{"formula": "rutile-structured TiO₂ with Ti-site co-substitution of 1 Be and 2 Ta per 16-f.u. supercell", "case": "lowest-energy ordering found, stress-free Cm structure, ideal rutile setting with a ≤ b, clamped single-domain response at 0 K", "xc": "LDA", "remark": "the same calculation in r2SCAN+rVV10 missed its lab check; the rutile cell is partly reconstructed; the rutile cell can't hold a distortion that may lower it; the cell is polar, so this may be a frozen ferroelectric's response; undoped rutile TiO2 comes out much too soft", "ΔD/(ε_0 ΔE) along c between E = ±1 MV/cm": 156, "induced polarization along c at 1 MV/cm [μC/cm2]": 13.68, "energy storage density at 1 MV/cm along c [J/cm³]": 6.53}
{"formula": "amorphous indium gallium zinc oxide with an atomic ratio of In:Ga:Zn = 1:1:4", "case": "O atom (bonded to 4 Zn; 3.47 Å from the defect) at an O vacancy (charge 0; the missing O was bonded to 4 Zn; nearest metals Zn at 1.5 Å, Zn at 1.8 Å, Zn at 1.9 Å, Zn at 3.2 Å and Zn at 3.3 Å)", "xc": "HSE06 on r2SCAN geometries", "remark": "such values missed their lab check; a learned potential made the glass; the sign means little, as η is near 1", "¹⁷O NMR quadrupolar coupling parameter C_Q [MHz]": 1.44}
{"formula": "gas-phase reaction SiI3N(CH3)2 → SiIN(CH3)2 + I2", "xc": "ωB97M(2)//PBE0-D3(BJ)", "remark": "not checked against measurements", "ΔH_rxn at 298 K [kJ/mol]": 268.0}
{"formula": "gaseous GeF3I", "case": "name: trifluoroiodogermane", "xc": "ωB97M-V//ωB97X-D3(BJ)", "I 5p weight in the excess-electron MO of the relaxed anion [%]": 39, "Ge 4s weight in the excess-electron MO of the relaxed anion [%]": 32, "F 2p weight in the excess-electron MO of the relaxed anion [%]": 15, "Ge 4p weight in the excess-electron MO of the relaxed anion [%]": 9, "rms radius of the added electron's orbital at the anion equilibrium geometry [Å]": 2.2}
{"formula": "amorphous indium gallium zinc oxide with an atomic ratio of In:Ga:Zn = 2:1:3", "case": "O atom (bonded to 2 In and 1 Ga at 1.84 to 2.28 Å), no defects, quench #2", "xc": "LAK on r2SCAN geometries", "remark": "such values missed their lab check; a learned potential made the glass; the sign means little, as η is near 1", "¹⁷O NMR quadrupolar coupling parameter C_Q [MHz]": -3.75}
{"formula": "Rh", "sg": "Fm-3m", "case": "Au migration by the vacancy mechanism, path: the lowest for long-range travel, on Rh's site, paired with a vacancy of Rh", "xc": "PBEsol", "remark": "this method missed its lab check", "minimum eigenvalue of ΔP_ij = P_ij(saddle) − ⟨P_ij(ground state)⟩, averaged over orientations, P being the elastic dipole tensor (positive for expansion) [eV]": -1.1, "middle principal value of the elastic dipole difference between the transition state and the orientational average of the ground state, positive for expansion [eV]": 2.4, "highest principal value of the activation elastic dipole tensor (saddle point minus orientation-averaged ground state, positive for expansion) [eV]": 14.3}
{"formula": "gas-phase reaction In(NMe2)2 → In(NMe2) + NMe2", "xc": "a collision-limit estimate on ωB97M(2)//PBE0-D3(BJ)", "remark": "not checked against measurements; at the collision or kT/h limit", "log10 k_∞ (s⁻¹), upper bound, 400 °C": 13.1}
{"formula": "hydrogenated amorphous silicon carbon nitride (SiCN:H) with 39 at.% H (model composition Si₃₆N₂₂C₂₈H₅₄)", "case": "reaction Si-N + H2 → Si-H + H-N of one molecule with one Si-N bond, at one 1.75 Å bond picked for a low transition state, with the attacked Si bonded to 2 N and 2 C, and the leaving N to 1 H and 2 Si at angles of 108° and 115° to the bond, in the product", "xc": "r2SCAN+rVV10", "remark": "the glass is a bond-switching model; the attacked bond doesn't fully break", "Si–N distance for the scissile bond (attacked to departing atom) [Å]": 1.96, "distance of the molecule's attacking hydrogen atom from the attacked silicon atom [Å]": 1.51, "H–H separation between the attacking and transferring atoms of the molecule [Å]": 2.04, "separation between the departing nitrogen and the hydrogen being transferred [Å]": 1.02}
{"formula": "gaseous Ta(NtBu)Cl3", "case": "name: (tert-butylimido)trichlorotantalum", "xc": "binary-encounter-Bethe (BEB) theory on Hartree-Fock orbitals with an ωB97M-V threshold", "remark": "not checked against measurements; Hartree-Fock's electronic state may differ from DFT's", "maximum total electron ionization cross section σ_max [Å²]": 24.8, "electron energy E_max at peak ionization cross section [eV]": 74}
{"formula": "gas-phase ion-pair formation e⁻ + TaMeCl → TaMe⁺ + Cl⁻ + e⁻", "xc": "r2SCAN-D4//ωB97X-D3(BJ)", "remark": "not checked against measurements; a ground state's spin is unsure", "thermochemical threshold E_th(0 K) [eV]": 8.15}
{"formula": "TiAl", "sg": "P4/mmm", "case": "L10 structure, in tension along [001], other stresses relaxed", "xc": "r2SCAN", "volumetric strain at a tensile strain of 1% [%]": 0.4, "volumetric strain at a tensile strain of 2.5% [%]": 1.0, "volumetric strain at a tensile strain of 5% [%]": 2.0, "volumetric strain at a tensile strain of 7.5% [%]": 3.0, "volumetric strain at a tensile strain of 10% [%]": 4.0, "volumetric strain at a tensile strain of 12.5% [%]": 5.1}
{"formula": "4-layer WSe₂ slab with stacking order AbA-CaC-AbA-BcB", "case": "stacking notation starts at the bottom, capitals mark anions", "xc": "optB86b-vdW", "remark": "not checked against measurements", "computed bandgap [eV]": 1.1}
{"formula": "Sn-substituted, otherwise H-terminated Ge(001)-2×1 (a single Sn, paired with the first atom in its dimer)", "case": "reaction Cl* + H* → HCl(g) (recombinative desorption) at neighbouring atoms of two dimers in one row (Ge-Cl and Ge-H), slab model with a 2.56 nm² lateral cell", "xc": "r2SCAN+rVV10", "ZPE(separated products) − ZPE(initial state) [eV]": -0.06}
{"formula": "α-Al₂O₃", "sg": "R3̄c", "case": "C dopant on an Al site complexed with a C dopant on an Al site, charge +2, Ci symmetry, atom: one of the defect's two C, with 3 O as neighbours", "xc": "r2SCAN", "largest eigenvalue of the on-site force-constant matrix (all other atoms held fixed) [eV/Å²]": 74.2, "on-site force constant along the intermediate principal axis (all other atoms fixed) [eV/Å²]": 60.7, "minimum principal value of the onsite force-constant tensor Φ_ii (all other atoms clamped) [eV/Å²]": 23.7}
{"formula": "wurtzite AlN with La on 16.7% of the cation sites", "case": "(0001) film at -3% biaxial strain, one quasi-random Al40La8N48 cell, single domain", "xc": "r2SCAN+rVV10", "remark": "not checked against measurements", "piezoelectric constant e33 [C m⁻²]": 0.76, "piezoelectric constant e31 [C m⁻²]": -0.75, "piezoelectric constant e15 [C m⁻²]": -0.78, "e31,f [C m⁻²]": -1.00}
{"formula": "HfCl4 adsorbed on Ge(111), with one H on each top Ge atom", "case": "coverage 0.80 per nm², intact", "xc": "r2SCAN+rVV10", "remark": "not checked against measurements", "ΔE_ads (negative means binding) [eV]": -0.42}
{"formula": "AlI* + H* -> Al* + HI* on Al₃Sc(111) (Al/Sc termination)", "xc": "rev-vdW-DF2", "remark": "this method missed its lab check; only an estimate, as no saddle converged", "E_a relative to separately adsorbed reactants [eV]": 2.21}
{"formula": "gas-phase reaction AlCl2(NHiPr) → AlCl2(NH2) + propene", "xc": "transition-state theory on r2SCAN-D4//PBE0-D3(BJ)", "remark": "not checked against measurements", "log10(k∞/s⁻¹) at 200 °C": -20.1, "log10(k∞/s⁻¹) at 300 °C": -14.2, "log10(k∞/s⁻¹) at 400 °C": -10.0}
{"formula": "CuAu-I ordered InGaAs₂", "sg": "P4̄m2", "case": "In-site vacancy, total spin moment of 2 μB in the -1 charge state and 1 μB in the -2 charge state", "xc": "HSE06", "remark": "from an extrapolated curve; such barriers missed their lab check, and real ones can be far lower", "E_b,p (classical, CC diagram, q = -2 before capture) [eV]": 0.27}
{"formula": "amorphous indium gallium zinc oxide (In:Ga:Zn = 5:1:6 in atomic ratio) with interstitial oxygen", "case": "at a site where it rests at charge 0 as a peroxide ion, with O bonded to Zn at 1.97 Å, Zn at 1.99 Å, and O bonded to In at 2.15 Å, In at 2.24 Å", "xc": "r2SCAN", "remark": "a learned potential made the glass; not checked against measurements, and a related check on crystals missed; a single hole may be bound too weakly; one site in one model", "(0/-) acceptor level below the conduction band [eV]": 0.03, "(-/2-) double acceptor level below the conduction band [eV]": 0.55, "(0/-) acceptor level above the valence band [eV]": 1.08, "(-/2-) double acceptor level above the valence band [eV]": 0.56}
{"formula": "4H-SiC", "sg": "P63mc", "case": "As on Si's site next to interstitial C, 4H polytype, charge 0, spin 1/2, on the hexagonal site of Si, about Cs symmetry, nucleus: C with 4 Si at 1.85 to 1.89 Å, 3.72 Å from the atom with the most spin, mean of 2 alike", "xc": "DD-PBE0 on HSE06 geometries", "A_iso(¹³C) [MHz]": 25.0, "dipolar ¹³C hyperfine coupling constant T (A∥ = a_iso + 2T) [MHz]": 2.33, "net spin within the atom's Voronoi cell [electrons]": 0.024}
{"formula": "amorphous indium gallium zinc oxide with an atomic ratio of In:Ga:Zn = 1:3:2", "case": "Ga atom (bonded to 4 O at 1.81 to 1.93 Å), no defects, quench #3", "xc": "LAK on r2SCAN geometries", "remark": "such values missed their lab check; a learned potential made the glass", "gallium-71 quadrupolar coupling C_Q [MHz]": 20.6}
{"formula": "HBr adsorbed on the (0001) face of β-Si₃N₄ carrying 6.0 × 10¹⁴ cm⁻² OH and 6.0 × 10¹⁴ cm⁻² NH", "case": "undissociated, 0.67 molecules/nm²", "xc": "r2SCAN+rVV10", "remark": "not checked against measurements; the surface is metastable, as it has a lower form", "ΔE_ads (negative means binding) [eV]": -0.33}
{"formula": "gaseous InCl(NH2)", "case": "name: amidochloroindium", "xc": "binary-encounter-Bethe (BEB) theory on Hartree-Fock orbitals with an ωB97M-V threshold", "remark": "not checked against measurements", "Maxwellian electron-impact ionization rate coefficient at T_e = 2 eV [m³/s]": 3.4e-16, "Maxwellian electron-impact ionization rate coefficient at T_e = 3 eV [m³/s]": 2.5e-15, "Maxwellian electron-impact ionization rate coefficient at T_e = 5 eV [m³/s]": 1.5e-14, "Maxwellian electron-impact ionization rate coefficient at T_e = 10 eV [m³/s]": 7.2e-14}
{"formula": "clean C54 TiSi₂(001) surface", "case": "In atom (bonded to 3 C, and to 2 Si of the surface) of intact adsorbed InMe3, adsorbed at a surface density of 0.64 × 10¹⁴ per cm²", "xc": "r2SCAN ΔSCF on r2SCAN+rVV10 geometries", "remark": "its lab check passed, but had no case like this; the thin slab distorts; the surface is metastable, as it has a lower form; its calibration, in a metal, may not carry over; at best metastable, as a reacted form is lower", "In 3d5/2 XPS peak position on a Fermi-referenced binding-energy scale calibrated with one measured line [eV]": 443.83}
{"formula": "reaction Mo(C6H6)2* + O* → Mo(cyclo[CCHCHCHCHCH])(C6H6)* + OH* on Mo(110)", "xc": "rev-vdW-DF2", "remark": "this method puts whole depositions too far uphill", "reaction energy with each species adsorbed separately [eV]": -2.47}
{"formula": "clean Ru(0001)", "case": "reaction [C6H17N2Si]* + Ru(cymene)(chd) → [C6H17N2Si]Ru(cymene)* + chd (Ru(cymene)(chd) = (1,3-cyclohexadiene)(p-cymene)ruthenium) at a full inhibitor layer of bis(dimethylamino)dimethylsilane (bound by SiMe2(NMe2)2 → SiC6H17N2* + ½ H2; 1.9 per nm²), 1.57 nm² of surface per supercell", "xc": "optB88-vdW//r2SCAN+rVV10", "remark": "not checked against measurements", "reaction energy from the separated reactants to the separated products [eV]": 2.37}
{"formula": "the reaction CH3NCH* → CH3NC* + H* on Cu(111)", "xc": "RPBE//rev-vdW-DF2", "E_TS − E_IS, with the adsorbed reactant as initial state [eV]": 0.77}
{"formula": "α-cristobalite SiO2(101) with 4.9 single silanols per nm²", "case": "reaction O-SiH(NMe2)2* + NH2 → O-SiH(NMe2)(NMeCH2)* + NH3 (hydrogen abstraction by a radical; following O-H* + SiH(NMe2)3 → O-SiH(NMe2)2* + HNMe2; the grafted Si is bonded to one O of the surface), 1.63 nm² cell", "xc": "HSE06-D3(BJ)//r2SCAN+rVV10", "remark": "not checked against measurements; no other adsorption site was searched", "binding energy of the reactant to the surface (negative if bound) [eV]": -0.23}
{"formula": "aqueous Si–O scission in a Si(OH)₂F-OSiH₃ cluster used to model SiO₂ (H2O as the attacking species, H₂PO₄⁻ as the assisting anion)", "case": "3 added explicit waters, c(etchant) = 1 mol/L, along the associative path", "xc": "r2SCAN-D4/SMD//B3LYP-D4", "remark": "this method missed its lab check", "G_rel of the reactant complex (RC) at 25 °C, with the infinitely separated reactants set to zero [kJ/mol]": -11.1, "relative Gibbs energy of TS1 (Si-O formation, 25 °C, separated reactants taken as zero) [kJ/mol]": 34.9, "ΔG of the first intermediate (adduct) vs. separated reactants at 25 °C [kJ/mol]": 20.5, "free energy of intermediate 2 (an adduct) with respect to the isolated reactants at 25 °C [kJ/mol]": 25.5, "ΔG(TS3, Si–O cleavage + H transfer) vs. separated reactants at 25 °C [kJ/mol]": 42.7, "ΔG(separated reactants → product complex) at 25 °C [kJ/mol]": 6.6}
{"formula": "freestanding ZrO₂ membrane with (001) faces and 2 cation layers, derived from the monoclinic P21/c polymorph", "case": "2 H₂O(ads) per side per cell, cell area 27 Å²", "xc": "HSE06 on r2SCAN+rVV10 geometries", "remark": "not checked against measurements", "relative energy (references: bulk monoclinic P21/c and free H₂O, 0 K) [meV per cation]": 19.9}
{"formula": "gaseous RuO(OH)2", "case": "name: dihydroxooxoruthenium", "xc": "ωB97M-V without VV10//ωB97X-D3(BJ)", "remark": "a ground state's spin is unsure", "permanent dipole moment [D]": 1.66}